{"compound": "theta-Al2O3", "system": "N atom occupying an O lattice site, on the O site with 3 Al neighbours at a mean 1.79 Å, net spin 1 μB at charge 0 and 0 μB at charge -1, in a metastable form at charge -1", "method": "r2SCAN + one-dimensional multiphonon theory with HSE06 coupling", "remark": "from an extrapolated curve; other routes probably dominate; such values missed their lab check badly, and real capture can be far faster", "direct multiphonon capture cross-section at 300 K (hole capture at charge -1) [cm²]": 5.3e-16}
{"compound": "As2Se3 glass", "system": "one N2 molecule, at one cell's lowest site, centred 2.8 Å from the nearest atom of the undisturbed glass, closest contact N to As 3.12 Å", "method": "rev-vdW-DF2 on r2SCAN+rVV10 geometries", "remark": "not checked against measurements; a learned potential made the glass", "solution energy (from the free gas, negative if bound) [eV]": -0.10}
{"compound": "zinc-blende SiGe", "space_group": "F-43m", "system": "P on Ge's site next to interstitial O, an ordered alloy, charge -1, C2v symmetry, local vibrational mode: the 2nd highest of 8", "method": "PBEsol at r2SCAN's lattice", "harmonic wavenumber (64-site cell, one k-point) [cm-1]": 549}
{"compound": "ordered Ga0.75Al0.25P", "space_group": "#215", "system": "Li atom occupying an Al lattice site, an ordered alloy", "method": "r2SCAN meta-GGA", "Bader charge of the Li atom (defect charge +4) [e]": 0.87, "Bader charge of the Li atom (defect charge -2) [e]": 0.84}
{"compound": "zincblende GaAs", "space_group": "#216", "system": "complex formed by a N atom occupying an As lattice site and a Ga vacancy, charge -1, C3v symmetry", "method": "r2SCAN meta-GGA", "remark": "the ground state's spin is unsure; the cell may be too small", "mean distance from N to 3 Ga neighbours (for the defect's N, 64-site cell, one k-point) [Å]": 1.934, "net spin moment [μB]": 2}
{"compound": "a-HfO2 functionalized with OH at 6.7 groups/nm²", "system": "Mo atom (in a molecule with no bond to the surface; bonded to 6 C) of intact adsorbed Mo(CO)6, coverage 0.84 per nm²", "method": "r2SCAN ΔSCF on r2SCAN+rVV10 geometries", "remark": "not checked against measurements; one small patch, and a learned potential made the glass; less sure for a transition metal in a compound", "core-level Mo 3d5/2 binding-energy shift (relative to Mo bonded to 6 C in gaseous hexacarbonylmolybdenum) [eV]": -0.85, "initial-state part of the Mo 3d5/2 shift (relative to Mo bonded to 6 C in gaseous hexacarbonylmolybdenum) [eV]": 0.03, "final-state (screening) part of the Mo 3d5/2 shift (relative to Mo bonded to 6 C in gaseous hexacarbonylmolybdenum) [eV]": -0.88}
{"compound": "Al(EtCp)I adsorbed on Al-terminated Ni2Al3(10-11)", "method": "optB88-vdW//rev-vdW-DF2", "remark": "the same calculation in rev-vdW-DF2 missed its lab check; some starts fell apart, so it may be short-lived", "formation energy (against Al(s), CH4(g), HI(g) and H2(g)) [eV]": 3.77}
{"compound": "Ni3Al", "space_group": "Pm-3m", "system": "randomly placed Al vacancies, 2.9 per 100 lattice sites, or 12% of the Al sites, begun with parallel moments, atoms at rest, averaged over directions", "method": "PBEsol + Kubo-Greenwood", "remark": "the extrapolation to zero broadening is over 20% unsure; may be somewhat high, as the method gives the perfect crystal a resistivity too; spin-orbit coupling, which is left out, would probably raise it; any ferromagnetism of this host is weak, and may not be real", "residual resistivity of one spin channel alone (spin parallel to the starting moments) [μΩ cm]": 42, "residual resistivity of one spin channel alone (spin antiparallel to the starting moments) [μΩ cm]": 38}
{"compound": "InN(000-1):H", "system": "reaction GaCH3(g) + H* → GaH(CH3)* (insertion in a surface bond) at a surface N atom, H on three top atoms in four, 1.30 nm² cell", "method": "HSE06-D3(BJ)//r2SCAN+rVV10", "remark": "not checked against measurements", "activation barrier (from the adsorbed state) [eV]": 1.35, "transition-state energy (relative to the separated reactants) [eV]": -0.28, "reverse barrier [eV]": 1.10}
{"compound": "V_O–N complex near the a-HfO2/a-InGaZn4O7 interface", "system": "1.8 Å into the amorphous InGaZn4O7 from interface 1", "method": "HISS", "remark": "one site in one model; the defect moves or rebonds away from this site; includes a wider rearrangement of the stack; the same calculation in HSE06 missed its lab check", "transition level above valence band of amorphous InGaZn4O7 (+5/+4) [eV]": 1.53}
{"compound": "Ta5N6", "space_group": "#193", "system": "C hopping between interstitial positions, at rest C takes a site of N and pushes that atom out, in the fastest direction, within the (001) plane, under 1 bar each of CH4 and H2, as if the solution stayed dilute and no compound formed", "method": "r2SCAN + harmonic transition-state theory", "remark": "not checked against measurements; the real crystal is probably full of vacancies, unlike this ideal one", "log10 of the permeability in atoms/(m s) (100 °C)": -78.3, "log10 of the permeability in atoms/(m s) (400 °C)": -30.7, "log10 of the permeability in atoms/(m s) (800 °C)": -8.4}
{"compound": "organosilicate glass (SiCOH) with CH2 as a quarter of its bridges (modelled as Si32C16O48H32)", "system": "reaction Si-O + CH3OH → Si-OCH3 + H-O of one molecule with one Si-O bond, at one 1.62 Å bond picked as typical, with the attacked Si bonded to 4 O, and the leaving O to 2 Si at an angle of 128° to the bond", "method": "PBE0-D3(BJ) on r2SCAN+rVV10 geometries", "remark": "barely checked against measurements; the glass is a bond-switching model; probably about 0.2 eV too low, to judge by coupled cluster on molecules", "transition-state energy (relative to the free gas and the empty glass) [eV]": 1.77, "activation barrier (from the molecule's lowest state beside the bond) [eV]": 2.28}